Calculated properties

At the r²SCAN level, Ir2Ti3Zn3(10-10) surface in P-62m, No. 189 (6.0 Å slab) shows an avg. NN distance rNN of 2.527 Å, a vertical distance between the film's topmost and bottommost nuclei of 4.330 Å and a shortest nearest-neighbor distance of 2.462 Å. According to HSE, CuOSSc(11-20) surface in R-3m, No. 166 (7.2 Å slab) has an avg. NN distance rNN of 2.104 Å, a vertical distance between the film's topmost and bottommost nuclei of 6.538 Å and a shortest nearest-neighbor distance of 1.979 Å. According to GGA-PBEsol, Al2CoFe4(0001) surface in R-3m, No. 166 (5.8 Å slab) has an avg. NN distance rNN of 2.364 Å, a vertical distance between the film's topmost and bottommost nuclei of 4.650 Å and a shortest nearest-neighbor distance of 2.325 Å. At the GGA-PBEsol level, FeScSi(100) surface in P4/nmm, No. 129 (11.7 Å slab) shows an avg. NN distance rNN of 2.382 Å, a vertical distance between the film's topmost and bottommost nuclei of 9.793 Å and a shortest nearest-neighbor distance of 2.249 Å. At the r²SCAN level, alpha-IrLi2O3(010) surface in C2/m, No. 12 (4.2 Å slab) shows an avg. NN distance rNN of 1.897 Å, a vertical distance between the film's topmost and bottommost nuclei of 2.854 Å and a shortest nearest-neighbor distance of 1.859 Å. At the r²SCAN level, CrFeSb4(110) surface in P2/m, No. 10 (11.1 Å slab) shows an avg. NN distance rNN of 2.614 Å, a vertical distance between the film's topmost and bottommost nuclei of 10.04 Å and a shortest nearest-neighbor distance of 2.549 Å. According to r²SCAN, Ag2Ta3(110) surface in I4/mmm, No. 139 (7.1 Å slab) has an avg. NN distance rNN of 2.760 Å, a vertical distance between the film's topmost and bottommost nuclei of 4.831 Å and a shortest nearest-neighbor distance of 2.717 Å. According to r²SCAN, the (111) surface of Sc6Sn2O in Fm-3m (5.1 Å film) has an avg. NN distance rNN of 2.439 Å, a vertical distance between the film's topmost and bottommost nuclei of 2.717 Å and a shortest nearest-neighbor distance of 2.231 Å. According to r²SCAN, BaGePd(001) surface in P2_13, No. 198 (13.5 Å slab) has an avg. NN distance rNN of 2.666 Å, a vertical distance between the film's topmost and bottommost nuclei of 11.99 Å and a shortest nearest-neighbor distance of 2.388 Å. At the r²SCAN level, Ir3Ti4V(100) surface in I4/mmm, No. 139 (10.8 Å slab) shows an avg. NN distance rNN of 2.605 Å, a vertical distance between the film's topmost and bottommost nuclei of 8.963 Å and a shortest nearest-neighbor distance of 2.506 Å. According to r²SCAN, CuLa2NiPd(010) surface in P2_1/m, No. 11 (8.3 Å slab) has an avg. NN distance rNN of 2.618 Å, a vertical distance between the film's topmost and bottommost nuclei of 6.622 Å and a shortest nearest-neighbor distance of 2.396 Å. According to r²SCAN, F4IrO2Rb2(110) surface in C2/m, No. 12 (15.5 Å slab) has an avg. NN distance rNN of 2.116 Å, a vertical distance between the film's topmost and bottommost nuclei of 13.70 Å and a shortest nearest-neighbor distance of 1.777 Å. According to r²SCAN, BaIrP2Rh(100) surface in I-4m2, No. 119 (5.9 Å slab) has an avg. NN distance rNN of 2.476 Å, a vertical distance between the film's topmost and bottommost nuclei of 4.710 Å and a shortest nearest-neighbor distance of 2.211 Å. At the GGA-PBEsol level, Ni5Pt2(101) surface in I4/mmm, No. 139 (7.9 Å slab) shows an avg. NN distance rNN of 2.418 Å, a vertical distance between the film's topmost and bottommost nuclei of 6.904 Å and a shortest nearest-neighbor distance of 2.345 Å. At the HSE level, AgAlO2(100) surface in Pna2_1, No. 33 (8.0 Å slab) shows an avg. NN distance rNN of 1.836 Å, a vertical distance between the film's topmost and bottommost nuclei of 6.802 Å and a shortest nearest-neighbor distance of 1.684 Å. According to HSE, the (11-20) surface of KLuO2 in R-3m (5.0 Å film) has an avg. NN distance rNN of 2.306 Å, a vertical distance between the film's topmost and bottommost nuclei of 3.856 Å and a shortest nearest-neighbor distance of 2.109 Å.